Measurements on GaP (F-43m) find a defect level above the valence band of 1.4515 eV (single crystal, for O, donor, zero-phonon photoneutralization threshold, near liquid He temperature, photoluminescence excitation) and a defect level below the conduction band of 0.896 eV (for O, deep donor).
Q: What does DD-r2SCAN give for an O-for-P substitution in GaP (net spin 0 μB at charge +1 and 1 μB at charge 0) (remark: this level is far from its measurements)?
A: The transition level ε(0/+) measured from the VBM is 1.35 eV and the transition level ε(0/+) measured down from the CBM is 1.00 eV.

Task: estimate the r²SCAN result for an In atom (bonded to 5 O and 1 H; to 5 O without the defect; 1.84 Å from the defect) at interstitial H (charge -1; as H on metal; nearest metals Zn at 1.7 Å, In at 1.8 Å, Zn at 2.5 Å, In at 2.8 Å and Zn at 3.3 Å) in amorphous indium zinc oxide with an atomic In:Zn ratio of 1:1 (remark: not checked against measurements; a learned potential made the glass; usually not the lowest form at this charge; without the cell's charged background, about 0.2 eV higher per unit of positive charge; with the core hole its sign may differ).
Answer: initial-state In 1s core-level binding energy shift relative to the In average in the defect-free film 0.09 eV and initial-state ΔBE(In 1s) vs. the same atom without the defect -0.22 eV

Q: What does PBEsol at r2SCAN's lattice give for O in an interstitial position in GaN (charge 0, Cs symmetry)?
A: The d(O–N) at the defect is 1.451 angstrom.

Q: What does PBEsol on r2SCAN geometries give for Pb on Cu's site at the top of the slip by 1/2[1-10] on (110) in Cu (Fm-3m) (remark: not checked against measurements)?
A: The segregation energy at the site closest to the fault plane (negative = bound) is -0.356 eV.